With HSE06 on r²SCAN geometries, we obtain for a Ga atom (bonded to 4 O; 2.75 Å from the defect) at an O vacancy (charge 0; the missing O was bonded to 2 Ga and 1 Zn; nearest metals Zn at 1.4 Å, Ga at 1.7 Å, Ga at 2.8 Å, Ga at 3.6 Å and In at 3.7 Å) in underdense amorphous InGaZnO₄ of density 5.24 g/cm³ (remark: such values missed their lab check; a learned potential made the glass) a C_Q(⁷¹Ga) of 17.5 MHz.
With optB88-vdW//r²SCAN+rVV10, we obtain for the reaction O-H* + Si(OH)(OtBu)3 → O-Si(OtBu)3* + H2O (Si(OH)(OtBu)3 = tris(tert-butoxy)(hydroxy)silane) on amorphous SiO2 with 4.1 OH per nm² (1.45 nm² cell) (remark: r2SCAN+rVV10 missed its lab check on barriers; one patch of a glass that a learned potential made; the slab has a lower form) an ETS − EIS, with the adsorbed state as initial state (IS) of 1.72 eV and an energy of the transition state with respect to the separated reactants of -0.15 eV.
With PBE0-D3(BJ)//ωB97X-D3(BJ), we obtain for the SnI⁺ + I + 2e⁻ channel in electron ionization of gaseous SnI₂ (remark: not checked against measurements) a thermochemical threshold Eth(0 K) of 9.71 eV.
Calculations on a single gas-phase pair of neutral Co and Sn atoms (putative electronic ground state) with scalar-relativistic r²SCAN yield an energy of the next electron configuration found above the lowest at 1.8 Å separation of 0.64 eV, an energy of the next electron configuration found above the lowest at 2 Å separation of 0.60 eV and an energy of the next electron configuration found above the lowest at 2.2 Å separation of 0.41 eV.
Calculations on the acid dissociation [ScCl(H₂O)₇]²⁺ ⇌ [ScCl(OH)(H₂O)₄]⁺ + 2 H₂O + H⁺ in water with DLPNO-CCSD(T)/CBS//B3LYP-D4 plus ωB97M-V/SMD solvation with no outer waters and a literature proton hydration energy (remark: the same calculation in ωB97M-V/SMD missed its lab check; the method's mean absolute error on like measurements is 4.4 log units) yield a pKa value at 25 °C of -3.5.
With r²SCAN+rVV10, we obtain for zinc blende Ga0.75Sc0.25N with B on 12.5% of the cation sites (stress-free, one quasi-random Ga30Sc12B6N48 cell) an effective coordination number (ECN) of Ga of 4.0, a mean interatomic distance from Ga to its bonded neighbors of 1.953 Å, an effective coordination number (ECN) of Sc of 3.9, a mean interatomic distance from Sc to its bonded neighbors of 2.069 Å, an effective coordination number (ECN) of B of 3.2 and a mean interatomic distance from B to its bonded neighbors of 1.549 Å.
With B2GP-PLYP-D3(BJ)//ωB97X-D3(BJ), we obtain for the gas-phase dissociative electron attachment e⁻ + OsO2F2 → OsO2F⁻ + F (remark: not checked against measurements) a thermochemical threshold Eth(0 K) of 0.94 eV.
With HSE06 ΔSCF on r²SCAN+rVV10 geometries, we obtain for an Al atom (bonded to 3 N of the surface) of reacted AlMe2Cl (split into Al (on N), 2 × CH3 (on Si) and Cl (on Si)) on clean β-Si₃N₄(0001) surface (adsorbed at a surface density of 0.67 × 10¹⁴ per cm²) (remark: its lab check passed, but had no case like this; the surface is metastable, as it has a lower form; its calibration, in a metal, may not carry over; other products may be lower) an Al 2p3/2 binding energy (referenced to the vacuum level of the adsorbate-free surface, calibrated to one measured line) of 80.39 eV.
With HSE, we obtain for O-deficient, Mg-doped monoclinic HfO₂ (P21/c), 3.12% of cation sites holding Mg and 1.56% of O sites empty for charge neutrality (fully relaxed, single Hf₃₁MgO₆₃ SQS) (remark: not checked against measurements) a mean optical dielectric constant of 4.20.
With transition-state theory on r²SCAN+rVV10 with rev-vdW-DF2's prefactor, we obtain for a single Au adatom on the adsorbate-free Ti-terminated TiN(111) face (remark: this method missed its lab check on barriers; the program warned about an electronic state; the slab's magnetism may be an artefact) a site-to-site jump frequency per path along the easiest direction at 25 °C of 4.8e+09 s⁻¹, a site-to-site jump frequency per path along the easiest direction at 100 °C of 1.4e+10 s⁻¹ and a site-to-site jump frequency per path along the easiest direction at 250 °C of 4.9e+10 s⁻¹.
Calculations on the dissociation of adsorbed COH to adsorbed CO and H on Sc/Si-terminated ScSi(010) (unit cell with c < a < b) with r²SCAN+rVV10//rev-vdW-DF2 (remark: not checked against measurements; the program warned about an electronic state) yield a reaction energy at infinite separation of the adsorbed species of -1.42 eV.
With r²SCAN, we obtain for an In atom (bonded to 6 O; 3.81 Å from the defect) at interstitial H (charge +1; as a hydroxyl; nearest metals In at 2.6 Å, In at 2.6 Å, Ga at 2.7 Å, In at 3.1 Å and Zn at 3.2 Å) in In-Ga-Zn oxide (amorphous, 10:1:1 metal atomic ratio) (remark: not checked against measurements; a learned potential made the glass; without the cell's charged background, about 0.2 eV higher per unit of positive charge; with the core hole its sign may differ) an In 1s BE shift (initial state only) vs. mean In BE of the defect-free film of 0.00 eV and a change in the atom's initial-state In 1s binding energy on introducing the defect of 0.03 eV.